DFT results

At the r2SCAN with hybrid band edges level, 4H-SiC covered by a-HfO2 (remark: a learned potential made the glass) shows a ΔE_v (barrier for holes) of 2.04 eV. In the lab, the interface of SiC with HfO2 (amorphous) shows a valence band offset of 1.74 eV (in size, film, approximate).